Computed values

TaTiRh<sub>2</sub> (space group P4/mmm, no. 123) | TM | formation energy from the elements: -0.50 eV per atom
Zr<sub>2</sub>MoSi<sub>2</sub> (space group P4/mbm, no. 127) | MS2 (remark: doubtful: it includes the strain energy of another functional's geometry) | formation energy from the elements: -0.76 eV per atom
Ag<sub>3</sub>Bi<sub>2</sub> (space group C2/m, no. 12) | MACE-MPA-0 (machine-learned potential) | formation energy from the elements: 0.08 eV per atom
TaW<sub>4</sub> (space group I4/m, no. 87) | r²SCAN+D3(BJ)-ATM+SOC (remark: doubtful: it includes the strain energy of another functional's geometry) | formation energy from the elements: -0.08 eV per atom
Ti3TaC3 (space group Cmcm) | revTPSS (remark: doubtful: it includes the strain energy of another functional's geometry) | formation energy from the elements: -0.86 eV per atom
Hf2CrN (space group P63/mmc) | PET-OMat-S (machine-learned potential) (remark: not the ground state) | formation energy from the elements: -0.69 eV per atom
Ca<sub>2</sub>Rh<sub>3</sub>P (space group R-3m, no. 166) | GGA-PBEsol | formation energy from the elements: -0.73 eV per atom
ordered Pd<sub>2</sub>Al<sub>1.5</sub>Ga<sub>1.5</sub> (space group P2/c, no. 13) | GGA-PBEsol | formation energy from the elements: -0.67 eV per atom
LiO<sub>8</sub> (space group Cm, no. 8) | GGA-PBEsol | formation energy from the elements: -0.38 eV per atom
Co<sub>3</sub>Al<sub>4</sub> (space group I4/mmm, no. 139) | GGA-PBEsol | formation energy from the elements: -0.33 eV per atom
Pb<sub>2</sub>GeBr<sub>6</sub> (space group R-3m, no. 166) | rev-vdW-DF2 | formation energy from the elements: -1.05 eV per atom
NdS<sub>3</sub> (space group Cmcm, no. 63) | BEEF-vdW | formation energy from the elements: -1.14 eV per atom